When InNaP$_2$S$_7$ in C2 is calculated with DFT-HSE06, the computed least direct gap is 3.01 eV and the computed band gap with spin-orbit coupling is 3.00 eV.
When GdPS in Pnma is calculated with DFT-HSE06, the computed least direct gap is 1.07 eV.
We ran DFT-HSE06 on VPaSiO$_6$ in P312 and found that its computed least direct gap is 2.81 eV and its computed band gap with spin-orbit coupling is 2.74 eV.
We ran r2SCAN+U on VO2 in Cc and found that its computed least direct gap is 0.69 eV.